Calculations on CoTh2N3 (Immm) with r2SCAN yield a calculated band gap of 0.0 eV.
Calculations on ZrMoP (P-62m) with r2SCAN yield a density of 7.57 g/cm³, an energy above competing phases of -35 meV/atom, a cohesive energy of 5.98 eV/atom and a states at Fermi level of 0.38 per eV per atom.
With r2SCAN, we obtain for YNiIn2 (Cmcm) a density of 7.60 g/cm³, an energy above competing phases of -24 meV/atom, a cohesive energy of 3.92 eV/atom and a states at Fermi level of 0.41 per eV per atom.
Calculations on a (101)-oriented Ba2O surface (P4/nmm) with r2SCAN yield a work function of 2.2 eV.
Calculations on a (001)-oriented Lu2WO6 surface (P2/c) with r2SCAN yield a surface energy of 1.2 J/m².
With r2SCAN+rVV10, we obtain for the (110) surface of MgCd2Se2S (Cmc21) a surface energy of 0.5 J/m².
Calculations on the (110) surface of ThRu2B2 (Fddd) with r2SCAN yield a work function of 4.4 eV.
With r2SCAN+rVV10, we obtain for CaSbF5 (Cmcm) a bulk modulus of 63 GPa.
Calculations on MnNi4Zn3 (R-3m) with r2SCAN yield an energy of formation of -0.3 eV per atom.
Calculations on Sc4SiSe3 (I4/mmm) with r2SCAN yield a volume of 20 Å³ per atom.
With HSE06, we obtain for Cu2CdSnTeS3 (Cm) a calculated band gap of 0.9 eV.
With RPBE, we obtain for the (010) surface of WRu6Ga5 (Cmmm) an adsorption energy of H by RPBE of -0.23 eV, an adsorption energy of S by RPBE of -1.26 eV and an adsorption energy of H less that of S by RPBE of 1.03 eV.
Calculations on Y3CuO (Cmcm) with r2SCAN yield a surface energy of the lowest termination of the easiest face of 1.00 J/m² and a work function of the lowest termination of the easiest face of 3.12 eV.
With the study of adsorption in HSE06+D4 (starting from r2SCAN's structures), we obtain for the (0001) surface of Ba6Lu2W3O18 (R-3m) an adsorption energy of OH by HSE06+D4 of 2.24 eV.
With r2SCAN+D4, we obtain for SmTe3 (Cmcm) a barrier to sliding of 3.24 meV/Å² and a barrier to sliding, at the harder gap if there are two of 3.24 meV/Å².
Calculations on a (111)-oriented Zr4NiZn surface (I422) (no spin) with r2SCAN yield a surface energy of 1.8 J/m².
With HSE06 (on a learned potential's structures, which DFT didn't relax again where its forces were small, with any size correction from that potential's own relaxations, and in HSE06's lattice), we obtain for Sc2Ti2O7 (C2/m) a migration barrier for interstitial H along the easiest path, by HSE06 of 0.463 eV.
Calculations on a neutral strontium vacancy in Sr2AgO3 (Immm) (Sr-rich) with r2SCAN yield a defect formation energy of 5.9 eV.
With r2SCAN, for its lowest face, we obtain for Li2ScIn2 (I4/mmm) a surface energy of 0.44 J/m² and a work function of 2.75 eV.
With r2SCAN+rVV10, we obtain for Rb2LiGaF6 (R-3m) an energy of formation of -3.1 eV per atom.
Calculations on a (121)-oriented YMoO3 surface (Pnma) with r2SCAN+U yield an ionization potential of 4.4 eV.
Calculations on Cu3Au-type Pt3Sn with r2SCAN yield a net moment of 0.0 μB per atom.
Calculations on Pd7MoSe16 (R-3) with r2SCAN+rVV10 yield an energy of formation of -0.3 eV per atom.
Calculations on CaLa2SnO6 (R-3) with r2SCAN+U ΔSCF, scaled to measurement yield an estimated energy of Ce³⁺'s lowest 4f-5d absorption of 3.97 eV.